- monoclinic Na3VF6: r2SCAN+U 44 component of the elastic stiffness tensor in Voigt notation 27.4 GPa, 55 component of the elastic stiffness tensor in Voigt notation 20.8 GPa, 66 component of the elastic stiffness tensor in Voigt notation 28.4 GPa, 15 component of the elastic stiffness tensor in Voigt notation -1.7 GPa, 25 component of the elastic stiffness tensor in Voigt notation -3.5 GPa, 35 component of the elastic stiffness tensor in Voigt notation 8.3 GPa
- Zr4RhN2 [Cmcm, orthorhombic]: r2SCAN average Bader volume of Zr 14.1 Å3, average Bader volume of Rh 26.1 Å3, average Bader volume of N 13.1 Å3
- Cr2C [R-3m, rhombohedral]: r2SCAN magnetization M 0.0 μB/atom
- Na2Fe(PO4)F [Pbcn, orthorhombic]: r2SCAN+U conduction-band effective mass 4.80 mₑ
- Ba2Sr(PO4)2 [R-3m, rhombohedral]: r2SCAN Ba 5p electron count per atom (filled states) 5.9, mean energy of the filled barium 5p states measured from the valence band edge -10.40 eV, P 3p electron count per atom (filled states) 1.0, mean energy of the filled phosphorus 3p states measured from the valence band edge -4.52 eV, O 2p electron count per atom (filled states) 5.2, mean energy of the filled oxygen 2p states measured from the valence band edge -2.27 eV
- K2ReI2Cl4 [I4/mmm]: HSE06 theoretical electronic band gap 2.8 eV
- CsFeMo2O8 [P-3, trigonal]: HSE06 magnitude of the largest Fe magnetic moment within atomic spheres 4.08 μ_B
- MgRhIn4 [I4/mcm, tetragonal]: r2SCAN ε″ (interband, 0.5 eV) 82, ε″ (interband, 0.75 eV) 59, ε″ (interband, 1 eV) 36, ε″ (interband, 1.25 eV) 24, ε″ (interband, 1.5 eV) 23, ε″ (interband, 2 eV) 21